First-principles data

formula  symmetry  method  remark  result
Ba4SnH10  I4/m  BLYP  doubtful: it includes the strain energy of another functional's geometry  ΔEf -0.43 eV per atom
InPbS3  C2/m  r2SCAN+rVV10  -  average DOS within approximately ±0.2 eV of the Fermi level 0.081 states/eV per atom
Ti7LaO12  Im-3  HSE06  -  magnetic moment per atom 0.35 Bohr magnetons per atom
Ni5Co7  Pmm2  PBEsol  -  V/N 10.4 A^3/atom